Simulation summary

cubic Cs$_2$SrCaBr$_6$ (Fm-3m) by r2SCAN+rVV10 (remark: doubtful) -> hole effective mass (harmonic mean over directions) 1.469 m₀
rhombohedral Cd$_6$ZnSe$_3$Te$_4$ (R3m) by DFT-r2SCAN -> average electron effective mass 0.09 m₀
monoclinic Tl$_2$HfBr$_2$I$_4$ (C2/m) by DFT (LDA) -> hole effective mass (harmonic mean over directions) 0.704 m₀
monoclinic Fe$_5$Ru (C2/m) by DFT-r2SCAN -> DOS within ~0.2 eV of E$_F$ 0.724 states/eV per atom, DOS spin polarization near E$_F$ -16.70 %, highest spin magnetic moment among all atomic sites 2.841 μ_B